Simulation summary

CuPt-type In0.5Al0.5P (11-20) surface, 6.1 Å slab; PBE+D3(BJ) (remark: doubtful: it includes the strain energy of another functional's geometry); surface energy per unit area 0.97 J m-2
hcp zirconium (11-20) surface, 8.0 Å slab; r2SCAN+rVV10 (remark: doubtful: it includes the strain energy of another functional's geometry); surface energy per unit area 1.94 J m-2 [observed: Zr (α (hcp), P63/mmc): mean surface energy = 1.9 J/m²]
B20 iron monosilicide (001) surface, 8.8 Å slab; PBE; magnetic moment 0.26 Bohr magnetons per atom
AgAuIn2O4 in P-6m2; PBE+D3 (remark: doubtful); density of states N(E) averaged over approximately E_F ± 0.2 eV 0.074 states/eV per atom
Sn3S4Se2 in C2/m, monoclinic; PET-MAD-S 1.6+D3(BJ) (machine-learned potential) (remark: without LO-TO splitting); highest phonon wavenumber at q = 0 (without LO–TO splitting) 331 cm⁻¹
ordered Cd0.5Zn0.5O (11-20) surface in P3m1, trigonal, 5.2 Å slab; PBE; mean nearest-neighbour distance 1.978 angstrom; vertical distance between the film's topmost and bottommost nuclei 3.647 angstrom; shortest interatomic distance 1.879 angstrom
HfSTe in P3m1, sheet, 2 layers; PBE+D3(BJ); mean nearest-neighbour distance 2.653 angstrom; thickness between the outermost atoms 9.496 angstrom; average spacing between adjacent layers 6.263 angstrom
SnGeSi2O8 in P1; SCAN (remark: doubtful: it includes the strain energy of another functional's geometry); mixing enthalpy with respect to Cc GeSiO4 and Cc SnSiO4 -1.666 meV atom⁻¹